At the revPBE level, KNbSe3 (space group R3m, rhombohedral) shows a formation energy of -0.8 eV per atom.